First-principles data

* Y4As3 in R-3m: r2SCAN+rVV10, from the Fermi surface average unscreened plasma frequency 2.24 eV
* SiS (silicon monosulfide) in Pnma, no. 62: r2SCAN+D4 E_exf per unit area 31.8 meV/Å^2
* Cu2HgSiSe3S in Cm, no. 8, temperature: 300, mass of: Hg, mass: 112.4: Boltzmann equation in r2SCAN, with Hg's mass set to 112.4 wave-like tunneling fraction of the lattice thermal conductivity at room temperature from the Boltzmann transport equation in r2SCAN with the mass of one element altered 6.82 %, r2SCAN BTE 4ph share of heat-carrying phonon scattering at room temperature with mass substitution on one element 24.8 %, phonon mean free path at 50% cumulative lattice thermal conductivity at room temperature (BTE, r2SCAN, one element's mass changed) 75.3 nm, κL along a at room temperature (BTE, r2SCAN, one element's mass modified) 1.85 W/(m·K), κL along b at room temperature (r2SCAN, phonon BTE, modified mass for one element) 1.81 W/(m·K), r²SCAN Boltzmann transport lattice thermal conductivity κ_lat along c at room temperature with an artificial mass for one element 1.51 W/(m·K)
* ε-zinc hydroxide: HSE06+D3 total magnetic moment per atom 0.0 μB per atom